Simulation summary

Li4Cu2GeSb in P-4m2, tetragonal, m/n superlattice, m = 1, n = 1 by DFT (r2SCAN) -> D(E) averaged from about 0.4 eV below to about 0.4 eV above EF 0.196 states/eV per atom
Zn3SSeTe in Cm, monoclinic by Stillinger-Weber (force field) -> V/N 23.8 Å³/atom